First-principles data

Calculations on C5WZr4 in R-3m, No. 166 with PET-OMAD-S (machine-learned potential) yield a mean atomic volume of 12.1 Å³/atom.
With PET-OMat-S (machine-learned potential), we obtain for CoZnSiO4 in Imma (+2% biaxial strain in the (100) plane) a mean atomic volume of 10.4 Å³/atom.